According to PBEsol+DMFT, CsCl-type iron monoaluminide ((111) plane strained biaxially by -0.8%) has a maximum long-time d-shell magnetic moment in the paramagnetic phase of 0.558 Bohr magnetons, a max. instantaneous d moment of 1.714 Bohr magnetons and a quasiparticle mass enhancement factor m*/mb of 1.698.
At the PBEsol+DMFT level, CoRuAgCu (Pmm2) shows a maximum long-time d-shell magnetic moment in the paramagnetic phase of 1.274 Bohr magnetons, a max. instantaneous d moment of 1.770 Bohr magnetons and a quasiparticle mass enhancement factor m*/mb of 3.166.